Q: What does AMSET without the carriers' screening of phonons (r2SCAN's bands fitted to HSE06's, with spin-orbit coupling) give for trigonal Zn$_2$MgAs$_2$ in P-3m1 (temperature: 300, bands: hse06, carriers: electrons, doping: 19)?
A: The n-type Seebeck coefficient S (10¹⁹ cm⁻³, 300 K, AMSET) is -221 uV/K, the AMSET power factor at 300 K and optimal electron doping is 22.2 μW/(cm K²), the maximum n-type power factor along the best axis at 300 K (AMSET) is 23.3 μW/(cm K²), the n-type power factor anisotropy at 300 K (AMSET, best-axis peak over worst-axis value at the same doping) is 1.1 and the maximum figure of merit zT under electron doping at 300 K using an assumed lattice thermal conductivity is 0.46.

Task: estimate the DFT (r2SCAN) result for tetragonal TiHf$_2$O$_6$ in P4$_2$/mnm.
Answer: calculated band gap 3.1 eV

Task: estimate the DFT (r2SCAN) result for the (01-12) surface plane of rhombohedral Zn$_{12}$Cu$_3$Ca$_2$Li$_2$ in R-3m.
Answer: E$_{surf}$ 1.1 J m-2

Task: estimate the r2SCAN+rVV10 result for rhombohedral HfCu$_3$Te$_3$I in R3m.
Answer: volume per atom 27 Å³/atom